[HSE06 (partly with r²SCAN force constants) + T-matrix and Boltzmann transport] 4H-SiC (P63mc), vanadium on the silicon site, 4H polytype, quasi-cubic (k) Si site, charge +1, no free-carrier scattering, averaged over directions (remark: the same calculation in r2SCAN missed its lab check on dopants that give free carriers; the defect's scattering is probably a little low; from a small supercell, whose images affect the defect strongly): lattice thermal conductivity at 300 K (1e17 defects/cm³) = 471 W/(m K), lattice thermal conductivity at 300 K (1e18 defects/cm³) = 465 W/(m K), lattice thermal conductivity at 300 K (1e19 defects/cm³) = 418 W/(m K), lattice thermal conductivity at 300 K (1e20 defects/cm³) = 267 W/(m K), lattice thermal conductivity at 300 K (1e21 defects/cm³) = 117 W/(m K)
[r²SCAN on r²SCAN+rVV10 geometries] amorphous Si2N2O network, reaction Si-N + HF → Si-F + H-N of one molecule with one Si-N bond, at one 1.73 Å bond picked for a low transition state, with the attacked Si bonded to 3 O and 1 N, and the leaving N to 3 Si at angles of 116° and 123° to the bond (remark: barely checked against measurements; a learned potential made the glass; other bonds change too; probably about 0.2 eV too low, to judge by coupled cluster on molecules; the highest of 2 saddles; the attacked bond doesn't fully break): transition-state energy (relative to the free gas and the empty glass) = 0.19 eV, activation barrier (from the molecule's lowest state beside the bond) = 0.33 eV
[rev-vdW-DF2//r²SCAN+rVV10] Si0.5Ge0.5(100)-(2×1), with one H on each dimer atom, etch step Cl2(g) → Cl (on a further Si) + Cl (on a further Si), with the surface's Ge-Si and Ge-Si parted (the first reaction of Cl2 near the Ge-Ge back bond of (*Ge)2(*SiH)GeH), 1.22 nm² cell (remark: r2SCAN+rVV10 missed its lab check on barriers; a lower path may exist; another bond may react more easily; its electronic state is in doubt; one random arrangement of the alloy; the path was followed in a higher electronic state): overall barrier (largest rise from any state to a later one) = 0.53 eV
[CCSD(T)//ωB97X-D3(BJ)] dissociation of CoCl2(OH) into CoCl(OH) and Cl in the gas phase (remark: not checked against measurements): bond dissociation energy at 0 K = 2.05 eV
[ωB97M-V//r²SCAN+rVV10] OH-covered amorphous SiO2 (4.1 nm⁻²), etch step (*O)SiF3 + CF2(g) → SiF3-CF2-*O (CF2 inserting into the Si-O back bond; once the site has reacted with 2 HF), at a site where one Si atom starts bonded to F at 1.56, F at 1.57, F at 1.57, O at 1.60 Å, 1.45 nm² cell (remark: not checked against measurements; one patch of a glass that a learned potential made; one site of one small amorphous model; the surface is metastable, as it has a lower form): adsorption energy before reaction (negative if bound) = -0.39 eV, reaction energy (from the separated reactants to the product) = -0.66 eV, reaction energy (from the separated reactants to the product, at the best site found) = -0.76 eV
[rev-vdW-DF2//r²SCAN+rVV10] clean W(110) surface, reaction Hf(NMe2)4 → Hf(NMe2)3* + NMe2* (Hf(NMe2)4 = tetrakis(dimethylamido)hafnium) at a full inhibitor layer of bis(dimethylamino)dimethylsilane (bound by SiMe2(NMe2)2 → SiC4H12N* + C2H6N*; 1.3 per nm²), 1.48 nm² cell (remark: not checked against measurements; the inhibitors move aside, over an unknown barrier): reaction energy (from the separated reactants to the adsorbed products) = 1.17 eV
[PBE0-D3(BJ)] gas-phase reaction AuMe(PEt3) → AuMe + PEt3: Au-P distance to the leaving ligand in the reactant = 2.291 Å, total Wiberg-Mayer bond order to the leaving ligand = 0.49, relaxed force constant of the bond that breaks = 174 N/m, Bader charge on the leaving ligand in the reactant = 0.36 e, electronic dissociation energy to unrelaxed fragments = 218 kJ/mol
[B2GP-PLYP-D3(BJ)//ωB97X-D3(BJ)] the gas-phase dissociative ionization e⁻ + SnHI → SnI + H⁺ + 2 e⁻ (remark: not checked against measurements): thermochemical threshold energy at 0 K = 15.95 eV
[PBEsol ΔSCF on r²SCAN geometries] GaN, germanium on the gallium site complexed with hydrogen at an interstitial site (Ge_{Ga}–H_{i}), charge 0, atom: N with 3 Ga at 1.98 Å and 1 Ge at 2.02 Å, 2.0 Å from the defect (remark: such values missed their lab check): core-level N 1s binding-energy shift (relative to the perfect crystal) = 0.18 eV
[r²SCAN+rVV10] Hf(0001) substrate with a pseudomorphic Mg coating (remark: this method missed its lab check on wetting; the slab's magnetism may be an artefact): energy per atom to add monolayer 1 from the unstrained bulk metal (negative if it wets) = -0.48 eV, energy per atom to add monolayer 2 from the unstrained bulk metal = -0.12 eV, energy per atom to add monolayer 3 from the unstrained bulk metal = -0.06 eV, change in surface energy from the first monolayer, against the bulk metal = -0.88 J/m², binding energy per atom of the first monolayer against free atoms (positive if bound) = 2.30 eV, energy per atom to bury the first monolayer under the substrate's top layer = 0.95 eV
[RPBE//rev-vdW-DF2] WCl3* → WCl2* + Cl* on the Si-terminated tetragonal WSi2(112) surface (remark: this method puts whole depositions too far uphill): reaction energy (each species adsorbed separately) = -0.60 eV
[ωB97M-V/SMD//B3LYP-D4] aqueous cleavage of the Si-Cl bond of Si(OSiH3)2(OH)-Cl (a cluster model of SiO2 with leftover Cl) by water, 3 further explicit waters, in pure water, associative path (remark: this method missed its lab check; the change with temperature is unreliable): Gibbs energy barrier at 80 °C (largest rise from the reactants or any minimum reached first) = 51.0 kJ/mol, log10 of the Eyring rate per bond in s⁻¹ (80 °C, in pure water) = 5.3, Gibbs energy barrier at 160 °C (largest rise from the reactants or any minimum reached first) = 64.3 kJ/mol, log10 of the Eyring rate per bond in s⁻¹ (160 °C, in pure water) = 5.2
[harmonic transition-state theory on optB88-vdW//rev-vdW-DF2] Al(CH3)3* + NiCl2* → Al(CH3)3Cl* + NiCl* step on the (110) surface of NiAl with mixed Al/Ni termination (remark: the same calculation in rev-vdW-DF2 missed its lab check on barriers; close to its periodic image, so may depend on the cell's size; a lower path, on which other bonds change too, may exist; only an estimate, as no saddle converged; further bonds break past the saddle): log10 of the forward rate constant in s⁻¹ (200 °C, per site at unit coverages) = 3.0, log10 of the forward rate constant in s⁻¹ (300 °C, per site at unit coverages) = 4.5, log10 of the forward rate constant in s⁻¹ (400 °C, per site at unit coverages) = 5.6, log10 of the backward rate constant in s⁻¹ (300 °C, per site at unit coverages) = 6.9
[r2SCAN] Re at the Cu/β-Si3N4 coincidence phase boundary, (111) plane of Cu against (0001) plane of β-Si3N4, substituting on the most open Cu site, one solute atom per 0.50 nm², matched at 9:1 surface cells, rotated by 0°, Si3N4 strained by -0.3% and -0.3% (remark: not checked against measurements; an idealized interface, with no sites tried inside the Si3N4): segregation energy from a substitutional site in bulk Cu (negative if bound) = 0.54 eV
[r²SCAN+rVV10] a-InGaZnO4 with OH coverage of 6.9 nm⁻², Cl atom (bonded to Ta; Cl-Ta 2.35 Å) of intact adsorbed TaCl5, coverage 0.86 per nm² (remark: one small patch, and a learned potential made the glass; the surface is metastable, as it has a lower form; at best metastable, as a reacted form is lower; a bond of the surface opens): height above the adsorbate-free surface's top heavy atom = 3.4 Å
[r²SCAN + a Boltzmann-Landauer line model] polycrystalline hcp Ru interconnect line with a 0.5 nm nonconducting liner, trench twice as deep as wide, 295 K, diffuse walls, grains as long as the conductor is wide (remark: not checked against measurements; some of the line model's inputs missed their lab checks; the functionals differ widely on the bulk resistivity; the grain boundaries' resistance may not be converged): resistance per length (8 nm wide trench) = 2000 Ω/μm, resistance per length (10 nm wide trench) = 1050 Ω/μm, resistance per length (15 nm wide trench) = 341 Ω/μm, resistance per length (20 nm wide trench) = 161 Ω/μm, resistance per length (50 nm wide trench) = 17.6 Ω/μm
[optB88-vdW//rev-vdW-DF2] TiI4 + AlCl2 → AlCl2I + TiI3 reaction with all species adsorbed on Al-terminated Al3Ti(110) (remark: this method puts whole depositions too far uphill): reaction energy (each species adsorbed separately) = -0.16 eV
[r²SCAN+rVV10] initially clean Cu(110) after adsorption of 1.4 N atoms per nm², reaction N(g) → N(surface), 0.72 nm² cell (remark: this method missed its lab check): mean reaction energy (from zero up to this coverage) = -4.03 eV
[r²SCAN+rVV10] CF adsorbed on TiN(111) terminated by a NH monolayer that continues the N sublattice, coverage 1.08 per nm², intact (remark: an idealized termination; at best metastable, as a reacted form is lower in r2SCAN+rVV10; a bond of the surface opens): net Bader charge on the adsorbate = 0.26 e, work function change on adsorption = 0.17 eV, magnitude of the adsorbate's Hirshfeld spin moment = 0.00 μB
[r²SCAN on r²SCAN+rVV10 geometries] freestanding (101)-oriented ZrO2 thin film 8 cation layers thick, cut from the ferroelectric orthorhombic Pca2_1 phase, polar axis c, bare (remark: not checked against measurements; includes the effect of the field from its faces' net charge; it may have no barrier to the lower form; only metastable): excess energy per surface area (mean of both faces, relative to the crystal) = 1.901 J/m², energy relative to the bulk monoclinic (P21/c) phase = 600.0 meV per cation
[HSE06 on r²SCAN geometries] amorphous In-Zn oxide (In:Zn = 1:3), O atom (bonded to 4 Zn; 3.55 Å from the defect) at an O vacancy (charge +2; the missing O was bonded to 2 In and 2 Zn; nearest metals In at 2.2 Å, Zn at 2.5 Å, Zn at 2.5 Å, In at 2.7 Å and In at 3.2 Å) (remark: such values missed their lab check; a learned potential made the glass): quadrupole coupling C_Q of ¹⁷O = 5.22 MHz
[ωB97M-V/SMD//B3LYP-D4] aqueous cleavage of the Si-Si bond of SiH2(OH)-SiH2PH2 (a cluster model of phosphorus-doped silicon) by HF, 3 further explicit waters, etchant at 1 mol/L, associative path (remark: this method missed its lab check): electronic energy of the reactant complex relative to the separated reactants = -28.2 kJ/mol, electronic energy of the first transition state relative to the separated reactants (Si-F forms and H transfer) = 2.2 kJ/mol, electronic energy of the intermediate relative to the separated reactants (adduct) = -8.9 kJ/mol, electronic energy of the second transition state relative to the separated reactants (Si-Si breaks and 2 H transfers) = 27.4 kJ/mol, electronic energy of the product complex relative to the separated reactants = -145.0 kJ/mol
[harmonic transition-state theory on RPBE//rev-vdW-DF2] reaction RuCp2* + H* → Ru(Cp)* + CpH* on Al-terminated RuAl(100) (remark: the path may rise further; only an estimate, as no saddle converged): log10 of the forward rate constant in s⁻¹ (200 °C, per site at unit coverages) = -10.4, log10 of the forward rate constant in s⁻¹ (300 °C, per site at unit coverages) = -6.6, log10 of the forward rate constant in s⁻¹ (400 °C, per site at unit coverages) = -3.9, log10 of the backward rate constant in s⁻¹ (300 °C, per site at unit coverages) = -17.6
[rev-vdW-DF2] adsorbed CH3N(CH2)CH3 on Al/Co-terminated CoAl(110): net Bader charge on the adsorbate = -0.56 e, work function change on adsorption (one adsorbate per 0.91 nm²) = -1.11 eV, highest harmonic wavenumber of the adsorbate = 3026 cm-1